Computed values

DFT (r2SCAN) run on NaNbTe2 (P-6m2) (remark: doubtful) finished: hole mass (harmonic mean over directions) = 0.948 m_e